According to r2SCAN meta-GGA, hexagonal BiCa (P6<sub>3</sub>/mmc) (spin-restricted) has a formation enthalpy of -0.94 eV/atom.
According to r2SCAN meta-GGA, cubic WN<sub>2</sub> (Fd-3m) has a formation enthalpy of -0.30 eV/atom.
At the HSE06 hybrid DFT level, monoclinic GeNbO<sub>3</sub>F (P2<sub>1</sub>/c) shows a formation enthalpy of -2.31 eV/atom.
At the r2SCAN meta-GGA level, cubic AlFe<sub>2</sub>Pa (Fm-3m) shows a formation enthalpy of -0.04 eV/atom.
At the r2SCAN meta-GGA level, ZnScO (P3) shows a formation enthalpy of -2.23 eV/atom.
According to r2SCAN meta-GGA, VO2F (Cc) has a formation enthalpy of -2.59 eV/atom.
At the r2SCAN meta-GGA level, monoclinic AlMgBa<sub>2</sub>N<sub>3</sub> (C2/c) shows a formation enthalpy of -0.96 eV/atom.
According to r²SCAN+rVV10, monoclinic WYSbO<sub>7</sub> (P2<sub>1</sub>/c) has a formation enthalpy of -2.54 eV/atom.
At the HSE06 hybrid DFT level, trigonal HfNiAc<sub>2</sub>SbAsF<sub>4</sub> (P3m1) shows a formation enthalpy of -2.84 eV/atom.
According to r²SCAN+rVV10, rhombohedral GeV<sub>2</sub>S<sub>5</sub> (R-3m) has a formation enthalpy of -0.79 eV/atom.
At the r²SCAN+rVV10 level, tetragonal NbLaSe<sub>4</sub> (I-42m) shows a formation enthalpy of -1.30 eV/atom.
At the r2SCAN meta-GGA level, orthorhombic ZnMg<sub>2</sub>SeS<sub>2</sub> (Cmc2<sub>1</sub>) shows a formation enthalpy of -1.37 eV/atom.
According to r2SCAN meta-GGA, Bi2Tc2O7 (Ima2) has a formation enthalpy of -1.50 eV/atom.
At the r²SCAN+rVV10 level, orthorhombic YPSe<sub>3</sub> (Pnma) shows a formation enthalpy of -1.03 eV/atom.
According to r2SCAN meta-GGA, RhPtZn2 (P4/mmm) has a formation enthalpy of -0.56 eV/atom.
According to r²SCAN+rVV10, orthorhombic InCuAsO<sub>5</sub> (Pbam) has a formation enthalpy of -1.38 eV/atom.
At the r2SCAN meta-GGA level, BiNbO4 (P21) shows a formation enthalpy of -2.17 eV/atom.
At the r2SCAN meta-GGA level, orthorhombic ZnMn<sub>3</sub>Nb<sub>3</sub>Si<sub>2</sub> (Pnma) shows a formation enthalpy of -0.39 eV/atom.
According to r2SCAN meta-GGA, PbSn2 (C2/m) has a formation enthalpy of 0.08 eV/atom.
At the r²SCAN+U level, rhombohedral Mo<sub>2</sub>O<sub>3</sub> (R-3c) shows a formation enthalpy of -1.93 eV/atom.
At the DFT (PBEsol) level, Pt4Ge (I4/mmm) shows a formation enthalpy of -0.22 eV/atom.
According to r2SCAN meta-GGA, Sc2HfN (C2/m) has a formation enthalpy of -1.08 eV/atom.
At the r2SCAN meta-GGA level, triclinic Ta<sub>6</sub>ScGe (P-1) shows a formation enthalpy of -0.22 eV/atom.
According to r2SCAN meta-GGA, monoclinic Ru<sub>3</sub>CoAs<sub>8</sub> (P2/m) has a formation enthalpy of -0.39 eV/atom.
At the r2SCAN meta-GGA level, Cr6GaGe (Pm-3) shows a formation enthalpy of 0.03 eV/atom.
At the r2SCAN meta-GGA level, orthorhombic GaZnIrSc (Pmn2<sub>1</sub>) shows a formation enthalpy of -0.68 eV/atom.
At the r2SCAN meta-GGA level, tetragonal GaMn<sub>2</sub>Ge (P4/mmm) shows a formation enthalpy of -0.12 eV/atom.
At the r2SCAN meta-GGA level, monoclinic GaScO<sub>2</sub> (P2<sub>1</sub>/c) shows a formation enthalpy of -2.77 eV/atom.
At the r2SCAN meta-GGA level, cubic Ga<sub>8</sub>CrMo (Pm-3m) shows a formation enthalpy of -0.14 eV/atom.
At the DFT (PBEsol) level, cubic Ga<sub>6</sub>FeLa<sub>2</sub> (Fm-3m) shows a formation enthalpy of -0.55 eV/atom.
According to r2SCAN meta-GGA, Y4Rh6PtGe6 (Im-3m) has a formation enthalpy of -1.01 eV/atom.
At the r²SCAN+rVV10 level, SiSeF8 (P1) shows a formation enthalpy of -2.60 eV/atom.